DFT results

Within PET-OMAD-S (machine-learned potential), zinc germanium dinitride (R-3m) (+1.5% biaxial (10-10) strain at constant perpendicular cell length) is found to have a lowest Γ-point phonon frequency excluding acoustic modes (imaginary reported as negative) of 73.83 1/cm. Within GFN1-xTB (tight binding), wurtzite InN (P63mc) (-1.2% biaxial strain in the (0001) plane) is found to have a lowest Γ-point phonon frequency excluding acoustic modes (imaginary reported as negative) of 67.89 1/cm. Within GGA-PBEsol, hafnium(IV) oxide (P42/nmc) (-3% (001) biaxial strain) is found to have a lowest Γ-point phonon frequency excluding acoustic modes (imaginary reported as negative) of 117.6 1/cm and an average electronic part of the relative permittivity of 5.134. Experimentally, unstrained HfO2 (phase not stated) has an electronic permittivity of 4 (from refractive index squared). Within GGA-PBEsol, KLaHf2O6 (Amm2) (remark: doubtful) is found to have a lowest Γ-point phonon frequency excluding acoustic modes (imaginary reported as negative) of -25.27 1/cm. Within SevenNet-0+D3(BJ) (machine-learned potential), ordered Ga0.5Al0.5As0.5Sb0.5 (Pmm2) (-3% biaxial (001) strain at constant perpendicular cell length) is found to have a lowest Γ-point phonon frequency excluding acoustic modes (imaginary reported as negative) of 68.88 1/cm. chromium monoantimonide (P63/mmc) (in the TiSb lattice) was studied in PET-OMat-S (machine-learned potential), where its lowest Γ-point phonon frequency excluding acoustic modes (imaginary reported as negative) equals 112.4 1/cm. AuAg (P4/mmm) was studied in EAM (force field), where its lowest Γ-point phonon frequency excluding acoustic modes (imaginary reported as negative) equals 98.08 1/cm. rhenium ditelluride (P63/mmc) was studied in rVV10, where its lowest Γ-point phonon frequency excluding acoustic modes (imaginary reported as negative) equals 20.57 1/cm.